First-principles data

amorphous Al2O3 with 7.2 OH per nm², Cl atom (in Cl3Hf; bonded to Hf, and to Al of the surface) of the adsorbed product of the step O-H* + HfCl4 → O-HfCl3* + HCl, coverage 0.90 per nm²
functional: PBEsol ΔSCF on r²SCAN+rVV10 geometries
remark: its lab check passed, but had no case like this; one small patch, and a learned potential made the glass; the surface is metastable, as it has a lower form; the product may have lower forms
Cl 2p3/2 core-electron binding energy (CEBE) from the adsorbate-free substrate's vacuum level on a scale anchored to one measured line: 203.62 eV